Relaxed structures from a DFT study of W on Ga's site near the interface of amorphous Al2O3 on amorphous InGaZnO4

They can include metastable forms and reference structures, such as a clean host or a free molecule. Learned potentials proposed many of the starting structures, and made any amorphous part.

A periodic cell (Al52Ga19In20O158WZn20, charge +1), relaxed in r2SCAN:
270
Lattice="11 0 0 0 11 0 0 0 25.6374" pbc="T T T"
O 7.678 9.486 0.149
O 0.362 9.999 0.255
W 8.012 3.911 0.401
In 2.819 4.078 0.393
O 9.265 5.182 0.394
Zn 6.85 0.168 0.592
Zn 3.543 0.643 0.622
O 5.866 7.317 0.714
O 6.043 3.069 1.042
In 3.715 7.586 1.055
O 1.514 7.792 1.134
In 9.473 9.17 1.098
In 0.103 6.233 1.214
O 4.102 5.441 1.326
Ga 6.024 5.538 1.32
O 3.416 9.886 1.498
O 3.053 2.329 1.584
Zn 10.973 2.988 1.555
O 0.201 1.088 1.688
O 8.756 3.015 1.795
Zn 1.562 9.707 1.834
O 5.81 0.295 2.256
O 0.568 4.549 2.374
Ga 5.934 2.09 2.559
O 9.69 7.466 2.568
O 8.865 10.52 2.637
O 4.376 7.814 3.086
Ga 10.431 0.334 3.16
O 6.466 5.771 3.168
Ga 2.934 2.112 3.397
Zn 8.463 6.109 3.412
In 4.403 9.976 3.387
O 0.486 9.757 3.487
O 1.162 6.772 3.674
O 4.702 2.724 3.829
Zn 8.883 2.893 3.783
O 7.21 2.009 3.886
O 2.949 0.392 4.001
Ga 1.311 4.916 4.032
Ga 10.847 8.009 3.989
Zn 5.04 4.746 4.117
Zn 2.964 7.179 4.27
O 1.725 3.04 4.374
O 9.292 4.628 4.382
In 7.581 10.94 4.392
O 10.138 1.518 4.517
In 6.03 7.472 4.486
O 6.098 9.52 4.511
O 3.22 5.235 4.574
Zn 1.732 10.24 5.01
O 7.944 6.991 5.203
O 3.06 8.874 5.167
Ga 5.739 2.389 5.539
O 6.207 4.189 5.628
Zn 0.156 2.842 5.67
O 10.712 8.072 5.778
O 8.936 10.162 5.783
O 0.822 4.871 5.9
O 6.679 0.938 6.097
In 8.275 5.009 6.132
O 5.047 6.807 6.209
In 2.786 4.009 6.339
O 4.117 2.283 6.537
O 0.976 10.71 6.741
Zn 0.315 6.491 6.78
In 8.782 8.277 6.777
In 9.924 0.499 7.013
In 3.892 8.299 7.009
Zn 2.754 0.884 7.126
O 9.693 2.626 7.095
O 1.479 2.502 7.176
O 4.189 10.384 7.404
Zn 5.619 5.378 7.465
O 9.463 6.262 7.485
O 1.815 7.598 7.618
In 6.367 10.826 7.805
O 7.401 4.46 7.93
O 7.017 8.8 7.852
Ga 0.89 9.206 7.85
O 3.949 4.473 8.01
O 8.38 0.391 8.471
Ga 4.346 2.705 8.54
O 10.171 8.936 8.479
In 8.023 2.561 8.583
O 6.006 1.893 8.662
In 0.232 3.088 8.783
O 3.277 1.178 9.116
Zn 8.562 5.525 9.126
O 4.187 8.304 9.125
O 10.867 1.023 9.246
O 5.88 6.098 9.335
Ga 3.849 10.193 9.309
O 1.936 9.729 9.351
Zn 2.244 7.56 9.615
O 9.459 3.826 9.681
In 6.297 8.135 9.701
Zn 1.556 0.528 9.982
O 1.663 3.892 10.018
O 5.632 10.422 9.953
Ga 9.986 7.942 10.077
O 8.308 7.105 10.243
In 9.333 0.212 10.449
O 4.501 3.387 10.395
Ga 4.673 5.25 10.403
O 0.461 6.924 10.38
Zn 5.961 1.407 10.593
O 7.896 1.747 10.69
O 3.164 6.353 10.803
Ga 2.835 2.969 11.192
O 9.751 9.366 11.272
O 2.085 1.356 11.602
In 1.197 5.326 11.618
In 9.146 3.03 11.731
O 3.393 9.328 11.797
Zn 7.479 6.355 11.994
Ga 4.207 7.478 11.988
O 5.904 8.425 11.978
O 5.396 5.892 12.068
O 5.125 1.222 12.287
O 10.97 3.653 12.286
Zn 5.041 10.305 12.296
O 10.073 1 12.413
O 8.089 4.635 12.449
O 2.795 4.157 12.57
Ga 0.864 1.208 12.941
Ga 9.797 8.918 13.069
O 8.297 7.769 13.237
Ga 2.278 9.107 13.282
Zn 4.323 4.825 13.445
O 0.532 8.258 13.388
O 3.212 7.34 13.498
O 0.567 5.596 13.641
Ga 5.932 1.995 13.7
O 7.801 2.172 13.738
Ga 6.681 8.442 13.795
O 1.478 10.725 13.852
O 5.866 3.798 14.027
O 6.252 10.199 14.049
Al 0.043 3.977 14.085
Al 7.714 4.068 14.075
O 0.765 2.351 14.337
O 9.503 9.994 14.526
Al 0.632 6.979 14.632
In 9.298 1.101 14.796
O 9.399 3.789 14.842
O 7.432 5.581 15.04
O 3.074 9.225 15.08
O 5.705 7.597 15.214
O 4.099 5.676 15.32
Al 3.61 7.497 15.307
O 5.325 1.438 15.391
O 10.179 7.253 15.572
Al 1.892 10.421 15.605
O 1.948 6.758 15.738
Al 6.178 10.913 15.668
O 3.034 3.361 15.766
Al 5.794 5.69 15.826
O 0.65 4.227 16
Al 2.43 5.022 16.043
Al 8.626 6.494 16.028
Al 9.792 8.996 15.993
Al 1.361 2.479 16.059
O 7.829 0.284 16.212
O 2.204 0.968 16.283
O 8.155 8.263 16.297
Al 4.565 2.748 16.394
O 0.417 9.668 16.358
O 10.491 1.861 16.509
Al 9.78 3.565 16.669
O 5.707 4.1 16.78
O 5.502 9.732 16.774
Al 6.493 8.211 16.909
O 8.047 2.795 17.199
O 8.923 5.146 17.169
O 3.938 7.639 17.255
O 6.656 6.381 17.352
Al 7.272 4.318 17.588
O 2.685 10.136 17.68
Al 7.875 1.14 17.764
O 2.496 5.179 17.814
Al 4.149 9.289 17.809
O 4.24 1.906 17.897
O 1.507 2.568 18.035
Al 2.588 1.018 18.122
Al 0.945 9.563 18.073
Al 2.702 6.85 18.291
O 10.289 3.508 18.504
O 1.35 7.924 18.54
O 6.456 0.503 18.613
Al 10.854 1.78 18.632
Al 1.149 4.287 18.639
O 10.176 9.074 18.593
O 6.769 8.492 18.674
O 0.836 0.198 18.817
O 9.289 0.815 18.763
O 0.111 5.728 18.892
Al 7.211 6.789 19.121
Al 9.46 5.036 19.238
O 7.492 4.679 19.305
Al 10.695 7.419 19.3
Al 5.061 1.452 19.421
O 8.937 6.807 19.358
O 4.541 9.291 19.581
Al 9.461 10.299 19.653
Al 6.371 9.927 19.753
O 3.301 0.823 19.858
O 3.446 6.721 19.896
O 5.916 6.336 20.244
O 1.891 4.234 20.316
O 0.431 1.919 20.448
O 5.949 2.729 20.379
O 7.97 10.168 20.494
Al 0.961 0.19 20.704
Al 6.117 4.564 20.655
Al 4.843 7.727 20.667
O 5.513 0.262 20.831
O 2.024 9.714 20.819
Al 3.721 10.389 20.927
O 9.795 4.711 21.007
Al 2.971 5.459 21.018
O 0.117 7.42 21.03
O 10.424 10.364 21.082
O 6.238 8.68 21.394
Al 1.325 2.992 21.464
O 4.403 4.546 21.57
Al 6.569 1.507 21.716
Al 1.671 8.149 21.763
Al 0.157 5.735 21.885
O 3.66 8.275 21.955
O 8.234 2.137 22.071
Al 8.731 3.896 22.137
O 7.196 4.807 22.106
O 1.928 6.309 22.145
Al 7.609 9.529 22.102
O 2.748 2.383 22.381
O 1.006 0.435 22.517
O 0.645 4.03 22.667
Al 4.179 3.295 22.797
O 3.829 10.864 22.759
O 6.963 0.003 22.944
Al 10.611 10.209 22.855
O 5.611 2.273 23.015
O 9.081 8.995 22.977
Al 2.468 0.857 23.277
O 0.787 8.846 23.291
O 10.211 5.965 23.377
Al 6.615 5.705 23.527
O 5.084 6.433 23.578
Al 4.192 7.896 23.577
Al 5.345 10.77 23.672
Al 8.779 1.734 23.778
O 9.262 3.522 23.83
Al 9.407 7.433 23.832
O 9.986 0.471 24.127
O 7.672 7.04 24.154
O 5.438 9.074 24.199
Al 10.943 4.204 24.274
O 4.114 3.413 24.568
O 6.717 4.307 24.645
O 2.904 8.069 24.744
Al 5.748 2.572 24.863
O 2.098 0.774 24.96
Al 1.124 8.465 25.027
O 5.21 0.774 25.146
O 7.607 1.927 25.139
Al 6.681 8.201 25.113
O 0.177 2.675 25.291
O 1.134 5.116 25.333
O 10.315 7.745 25.349
Al 0.358 0.857 25.444

A periodic cell (Al52Ga19In20O158WZn20, charge +1), relaxed in r2SCAN:
270
Lattice="11 0 0 0 11 0 0 0 25.6374" pbc="T T T"
O 7.598 9.383 0.186
O 0.283 9.829 0.239
W 8.355 3.928 0.323
In 2.764 3.975 0.547
Zn 3.566 0.523 0.667
O 5.701 7.255 0.693
Zn 6.625 10.861 0.806
In 10.92 5.899 1.013
In 3.568 7.504 1.109
O 1.359 7.565 1.081
In 9.414 8.984 1.095
O 6.086 3.294 1.196
O 7.817 5.443 1.206
O 3.963 5.399 1.417
Ga 5.83 5.472 1.351
O 3.109 2.184 1.648
Zn 0.139 2.798 1.646
O 3.315 9.764 1.555
O 0.284 0.89 1.718
O 9.055 2.932 1.671
Zn 1.46 9.511 1.822
O 1.063 4.367 2.179
O 5.528 0.332 2.264
Ga 5.863 2.113 2.563
O 9.608 7.416 2.559
O 8.808 10.432 2.601
O 4.296 7.746 3.134
Ga 10.39 0.201 3.152
O 6.29 5.681 3.194
Zn 8.354 5.961 3.193
Ga 2.916 1.988 3.46
O 0.431 9.619 3.491
In 4.29 9.889 3.472
Zn 8.882 2.815 3.692
O 1.114 6.644 3.72
O 7.241 1.894 3.756
O 4.67 2.65 3.91
Ga 1.366 4.805 3.991
Ga 10.767 7.857 3.96
O 2.893 0.31 4.149
Zn 4.979 4.68 4.197
O 9.253 4.567 4.261
Zn 2.9 7.105 4.327
O 1.698 2.939 4.406
O 6.099 9.472 4.427
In 7.592 10.892 4.41
O 10.12 1.449 4.457
In 6.018 7.418 4.457
O 3.186 5.168 4.663
Zn 1.614 10.097 5.03
O 7.944 6.935 5.129
O 3.019 8.803 5.22
Ga 5.678 2.332 5.587
O 6.211 4.105 5.641
Zn 0.129 2.732 5.672
O 10.714 8.032 5.76
O 8.925 10.131 5.823
O 0.767 4.775 5.884
In 8.278 4.981 6.042
O 6.659 0.897 6.079
O 5.067 6.762 6.21
In 2.722 3.962 6.405
O 4.08 2.237 6.586
Zn 0.318 6.432 6.724
In 8.773 8.212 6.737
O 0.966 10.648 6.782
In 3.911 8.239 7.032
In 9.925 0.405 7.115
Zn 2.75 0.802 7.116
O 9.691 2.531 7.11
O 1.457 2.428 7.212
Zn 5.639 5.317 7.447
O 9.457 6.226 7.435
O 4.207 10.326 7.424
O 1.814 7.527 7.631
O 7.017 8.765 7.826
In 6.368 10.793 7.809
O 7.439 4.44 7.881
Ga 0.892 9.132 7.871
O 3.954 4.442 8.027
O 8.351 0.358 8.529
O 10.163 8.912 8.49
In 8.024 2.549 8.573
Ga 4.33 2.663 8.552
O 6.007 1.877 8.655
In 0.22 3.057 8.796
O 3.288 1.12 9.122
Zn 8.566 5.528 9.082
O 4.209 8.259 9.147
O 10.846 0.993 9.296
O 5.912 6.057 9.319
Ga 3.861 10.146 9.341
O 1.942 9.678 9.364
Zn 2.243 7.521 9.619
O 9.457 3.827 9.677
In 6.324 8.101 9.679
Zn 1.564 0.491 9.965
O 1.646 3.919 10.012
O 5.653 10.395 9.968
Ga 9.984 7.964 10.115
O 8.318 7.098 10.24
O 4.495 3.37 10.403
Ga 4.682 5.236 10.379
O 0.458 6.942 10.414
In 9.302 0.216 10.508
Zn 5.96 1.408 10.582
O 7.892 1.776 10.709
O 3.174 6.335 10.808
Ga 2.82 3.002 11.184
O 9.743 9.375 11.33
O 2.062 1.392 11.56
In 1.193 5.347 11.63
In 9.146 3.07 11.73
O 3.45 9.331 11.754
O 5.407 5.883 12.048
Zn 7.494 6.388 11.997
Ga 4.244 7.472 11.971
O 5.957 8.403 11.994
O 5.149 1.219 12.285
O 10.983 3.658 12.303
Zn 5.111 10.297 12.266
O 10.059 1.018 12.466
O 8.117 4.678 12.469
O 2.783 4.168 12.586
Ga 0.864 1.27 12.911
Ga 9.83 8.953 13.149
Ga 2.322 9.125 13.237
O 8.348 7.774 13.288
Zn 4.329 4.838 13.438
O 0.575 8.301 13.406
O 3.244 7.372 13.485
O 0.541 5.648 13.65
Ga 5.958 2.022 13.675
O 7.823 2.212 13.746
Ga 6.729 8.465 13.809
O 1.548 10.777 13.761
O 5.88 3.825 14.023
O 6.315 10.227 14.037
Al 0.068 4.012 14.097
Al 7.733 4.099 14.086
O 0.778 2.369 14.344
O 9.555 10.011 14.627
Al 0.663 7.029 14.654
In 9.335 1.118 14.777
O 9.422 3.821 14.855
O 3.146 9.287 15.039
O 7.463 5.617 15.053
O 5.729 7.637 15.217
O 4.128 5.724 15.314
Al 3.651 7.553 15.295
O 5.349 1.468 15.369
Al 1.966 10.511 15.485
Al 6.216 10.953 15.647
O 3.076 3.41 15.748
O 1.996 6.805 15.74
O 10.251 7.315 15.657
Al 5.819 5.749 15.818
Al 1.413 2.522 16.048
O 0.697 4.268 15.979
Al 2.473 5.067 16.046
Al 8.675 6.555 16
O 7.848 0.363 16.21
Al 9.867 9.058 16.169
O 2.277 1.013 16.257
O 8.179 8.294 16.301
O 0.564 9.729 16.279
Al 4.617 2.802 16.356
O 10.529 1.895 16.523
Al 9.809 3.601 16.66
O 5.743 4.153 16.754
O 5.561 9.783 16.773
Al 6.527 8.251 16.912
O 8.075 2.874 17.238
O 8.962 5.205 17.163
O 3.98 7.705 17.275
O 6.651 6.428 17.362
Al 7.283 4.405 17.582
O 2.821 10.245 17.736
Al 7.899 1.209 17.756
O 2.537 5.216 17.827
Al 4.24 9.343 17.848
O 4.32 1.999 17.886
O 1.57 2.607 18.014
Al 1.095 9.663 17.967
Al 2.687 1.101 18.103
Al 2.741 6.896 18.289
O 10.156 9.162 18.311
O 1.398 8.017 18.45
O 10.364 3.572 18.458
O 6.489 0.575 18.628
Al 10.895 1.812 18.57
Al 1.182 4.315 18.649
O 9.315 0.861 18.74
O 6.753 8.546 18.691
O 0.876 0.223 18.778
O 0.181 5.814 18.857
Al 9.491 5.122 19.117
Al 7.231 6.84 19.12
Al 10.729 7.525 19.104
O 8.985 6.92 19.242
O 7.509 4.828 19.287
Al 5.141 1.577 19.425
O 4.587 9.399 19.645
Al 9.501 10.315 19.559
Al 6.403 10.018 19.769
O 3.4 0.969 19.868
O 3.453 6.754 19.918
O 5.972 6.447 20.331
O 0.446 1.915 20.377
O 6.031 2.887 20.369
O 1.852 4.223 20.368
O 8.029 10.164 20.458
Al 0.979 0.214 20.663
Al 6.237 4.689 20.735
Al 4.844 7.798 20.731
O 9.845 4.798 20.829
O 0.15 7.68 20.827
O 2.128 9.815 20.817
O 5.648 0.43 20.895
Al 3.787 10.562 20.924
Al 2.946 5.468 21.034
O 10.471 10.343 20.992
Al 1.182 2.994 21.49
O 6.194 8.833 21.465
Al 10.987 6.041 21.555
Al 6.638 1.803 21.715
O 4.391 4.6 21.659
Al 1.71 8.224 21.711
O 1.736 6.283 22.04
O 3.605 8.211 22.006
Al 7.637 9.593 22.078
O 7.325 4.857 22.178
O 8.32 2.325 22.282
Al 9.097 4.167 22.348
O 1 0.454 22.487
O 2.605 2.533 22.554
O 0.028 3.615 22.643
O 3.873 10.992 22.744
Al 10.636 10.181 22.79
Al 4.137 3.357 22.914
O 9.891 6.064 22.919
O 9.082 9.026 22.9
O 7.142 0.098 23.066
O 5.604 2.333 23.059
O 0.792 8.822 23.237
Al 2.436 0.882 23.307
Al 6.636 5.703 23.586
O 5.142 6.533 23.608
Al 4.167 7.947 23.635
Al 8.478 1.268 23.74
Al 9.304 7.458 23.721
Al 5.392 10.903 23.686
O 9.95 0.341 24.108
O 7.638 7.076 24.182
O 5.396 9.181 24.217
O 9.269 4.03 24.31
Al 0.107 3.842 24.354
O 4.139 3.431 24.686
O 6.702 4.417 24.807
O 2.848 8.034 24.765
O 2.109 0.582 24.975
Al 5.838 2.713 24.976
Al 1.044 8.32 24.99
O 7.679 2.072 25.116
O 1.231 4.949 25.096
Al 6.555 8.138 25.11
O 5.302 0.838 25.21
O 10.253 7.614 25.204
O 0.238 2.428 25.337
Al 0.357 0.642 25.474

A periodic cell (Al52Ga19In20O158WZn20, charge +1), relaxed in r2SCAN:
270
Lattice="11 0 0 0 11 0 0 0 25.6374" pbc="T T T"
W 8.52 3.904 0.241
O 7.593 9.416 0.226
O 0.318 9.945 0.189
In 2.72 4.017 0.36
O 5.776 7.116 0.642
Zn 6.884 0.152 0.708
Zn 3.557 0.646 0.669
In 9.451 9.109 1.048
In 3.641 7.563 1.06
O 1.462 7.779 1.13
O 5.766 3.327 1.16
O 8.219 5.4 1.186
In 0.072 6.175 1.173
Ga 5.723 5.323 1.261
O 3.847 5.439 1.352
Zn 0.264 2.905 1.542
O 3.381 9.891 1.543
O 2.953 2.304 1.624
O 9.157 2.92 1.602
O 0.297 0.997 1.654
Zn 1.507 9.727 1.798
O 0.744 4.54 2.311
O 5.799 0.359 2.351
O 8.798 10.603 2.445
O 9.673 7.478 2.512
Ga 5.879 2.2 2.566
Ga 10.373 0.311 3.074
O 6.305 5.622 3.052
O 4.308 7.783 3.069
Zn 8.369 5.985 3.168
Ga 2.868 2.107 3.446
O 0.409 9.748 3.453
In 4.277 9.952 3.46
Zn 8.969 2.918 3.624
O 7.303 2.082 3.703
O 1.09 6.774 3.703
O 4.641 2.699 3.89
Ga 1.305 4.932 4.039
Ga 10.757 8.003 3.958
O 2.863 0.403 4.069
Zn 4.952 4.729 4.135
In 7.39 10.96 4.13
O 9.321 4.638 4.28
Zn 2.894 7.181 4.253
O 1.665 3.061 4.413
In 5.985 7.399 4.376
O 10.161 1.49 4.465
O 6.018 9.456 4.464
O 3.173 5.251 4.634
O 7.903 6.928 5.039
Zn 1.608 10.233 5.018
O 2.975 8.891 5.125
O 8.77 10.11 5.486
Ga 5.617 2.43 5.591
O 6.167 4.197 5.613
Zn 0.137 2.968 5.706
O 10.632 8.145 5.752
O 6.556 0.929 5.908
O 0.801 4.944 5.929
In 8.275 4.99 6.036
O 5.025 6.843 6.171
In 2.74 4.096 6.443
In 9.759 0.588 6.512
O 4.047 2.339 6.609
In 8.672 8.283 6.629
O 0.827 10.779 6.717
Zn 0.261 6.58 6.768
O 9.633 2.68 6.966
In 3.834 8.326 6.959
Zn 2.663 0.945 7.157
O 1.435 2.566 7.225
O 4.117 10.428 7.326
Zn 5.63 5.424 7.435
O 9.388 6.328 7.412
O 1.722 7.713 7.609
In 6.322 10.844 7.655
O 7.006 8.832 7.792
O 7.404 4.474 7.861
Ga 0.794 9.327 7.9
O 8.402 0.436 8.148
O 3.976 4.522 8.06
In 8.052 2.575 8.526
O 6.035 1.895 8.619
Ga 4.365 2.728 8.59
O 10.086 9.049 8.586
In 0.228 3.074 8.868
O 3.285 1.186 9.14
Zn 8.537 5.536 9.071
O 4.16 8.347 9.063
Ga 3.85 10.24 9.238
O 5.89 6.14 9.303
O 1.921 9.781 9.352
O 10.916 1.096 9.472
Zn 2.233 7.616 9.595
O 9.423 3.816 9.654
In 6.28 8.173 9.668
O 5.676 10.412 9.806
O 1.711 3.895 10.029
In 9.315 10.952 10.015
Zn 1.596 0.521 10.137
Ga 9.976 7.911 10.116
O 8.3 7.094 10.23
O 4.534 3.416 10.405
Ga 4.674 5.286 10.371
O 0.468 6.915 10.355
Zn 6.074 1.282 10.553
O 8.025 1.537 10.578
O 3.179 6.411 10.775
Ga 2.879 2.989 11.228
O 9.763 9.377 11.281
In 1.21 5.33 11.607
O 2.158 1.383 11.712
In 9.164 2.844 11.751
O 3.372 9.36 11.823
O 5.885 8.487 11.947
O 5.423 5.929 12.037
Zn 7.513 6.283 11.973
Ga 4.214 7.511 11.978
O 5.19 1.223 12.236
O 10.947 3.672 12.24
O 8.101 4.538 12.391
Zn 4.987 10.327 12.395
O 2.839 4.229 12.551
O 10.101 1.051 12.734
Ga 0.92 1.239 13.052
Ga 9.796 8.93 13.081
O 8.296 7.75 13.197
Ga 2.28 9.109 13.321
Zn 4.349 4.893 13.448
O 0.54 8.255 13.396
O 3.25 7.347 13.509
O 0.603 5.589 13.645
Ga 5.918 2.029 13.684
O 7.777 2.172 13.738
Ga 6.686 8.43 13.76
O 1.504 10.727 13.921
O 5.868 3.83 14.025
Al 0.054 3.975 14.033
Al 7.743 4.054 14.052
O 6.238 10.183 14.055
O 0.986 2.503 14.334
Al 0.656 6.969 14.639
O 9.488 9.93 14.57
In 9.297 1.061 14.777
O 9.438 3.785 14.827
O 7.468 5.568 15.035
O 3.11 9.223 15.106
O 5.742 7.598 15.216
O 4.128 5.686 15.349
Al 3.645 7.497 15.326
O 5.316 1.439 15.371
O 10.205 7.218 15.584
O 1.974 6.764 15.748
Al 1.932 10.413 15.662
Al 6.176 10.916 15.662
O 3.067 3.386 15.836
Al 5.83 5.673 15.828
Al 8.65 6.47 16.045
Al 9.828 8.957 16.02
Al 1.402 2.501 16.085
O 0.663 4.246 16.118
Al 2.448 5.035 16.088
O 7.823 0.283 16.212
O 2.231 0.974 16.316
O 8.197 8.232 16.349
Al 4.591 2.743 16.413
O 0.45 9.639 16.391
O 10.533 1.852 16.462
Al 9.836 3.558 16.661
O 5.746 4.083 16.785
O 5.53 9.737 16.794
Al 6.522 8.21 16.92
O 8.082 2.772 17.216
O 8.937 5.122 17.186
O 3.969 7.645 17.289
O 6.665 6.38 17.361
Al 7.3 4.285 17.604
O 2.716 10.128 17.702
Al 7.904 1.121 17.768
Al 4.189 9.293 17.842
O 4.277 1.888 17.913
O 2.533 5.192 17.862
Al 2.618 1.013 18.148
O 1.535 2.553 18.079
Al 0.972 9.547 18.105
Al 2.747 6.857 18.336
O 10.305 3.482 18.52
Al 1.164 4.283 18.637
O 1.381 7.913 18.587
O 10.203 9.057 18.62
O 6.491 0.5 18.654
Al 10.886 1.769 18.664
O 6.785 8.493 18.701
O 0.869 0.184 18.848
O 9.323 0.788 18.763
O 0.12 5.711 18.914
Al 7.227 6.78 19.123
Al 9.469 5.013 19.242
O 7.487 4.679 19.319
Al 10.706 7.4 19.315
Al 5.088 1.447 19.439
O 8.951 6.791 19.364
O 4.579 9.306 19.625
Al 9.487 10.283 19.672
Al 6.406 9.934 19.787
O 3.354 0.809 19.891
O 3.485 6.724 19.945
O 1.895 4.226 20.343
O 5.965 6.363 20.301
O 5.94 2.76 20.391
O 0.455 1.898 20.483
O 8.003 10.161 20.534
Al 0.983 0.177 20.735
Al 6.14 4.59 20.695
Al 4.875 7.735 20.721
O 5.581 0.288 20.895
O 2.05 9.712 20.851
O 9.776 4.681 21.008
Al 2.982 5.448 21.042
O 0.114 7.403 21.048
Al 3.754 10.377 20.976
O 10.448 10.353 21.104
Al 1.333 2.986 21.493
O 6.242 8.729 21.466
O 4.417 4.546 21.599
Al 6.556 1.607 21.701
Al 1.678 8.127 21.773
Al 0.136 5.708 21.882
O 3.667 8.295 21.982
O 8.239 2.15 22.069
Al 7.634 9.551 22.146
Al 8.763 3.896 22.207
O 7.2 4.774 22.18
O 1.917 6.284 22.163
O 2.756 2.397 22.444
O 1.034 0.41 22.56
O 0.568 3.994 22.672
Al 4.204 3.305 22.84
O 3.902 10.895 22.798
Al 10.632 10.184 22.871
O 9.097 8.994 22.996
O 7.103 0.073 23.086
O 5.66 2.308 23.08
Al 2.502 0.842 23.305
O 10.1 5.904 23.333
O 0.784 8.804 23.288
Al 6.628 5.693 23.599
O 5.114 6.468 23.551
Al 4.209 7.928 23.601
Al 8.535 1.46 23.739
Al 9.385 7.412 23.801
Al 5.399 10.838 23.764
O 9.202 3.449 23.953
O 9.953 0.446 24.123
O 7.671 7.052 24.169
O 5.442 9.112 24.25
Al 10.952 4.16 24.317
O 4.154 3.49 24.596
O 2.901 8.071 24.749
O 6.793 4.418 24.854
O 2.144 0.66 24.978
Al 5.816 2.709 24.983
Al 1.113 8.418 25.018
O 5.253 0.846 25.242
O 7.598 1.947 25.217
O 0.4 2.629 25.235
Al 6.627 8.131 25.156
O 1.137 5.164 25.251
O 10.294 7.66 25.321
Al 0.386 0.798 25.396
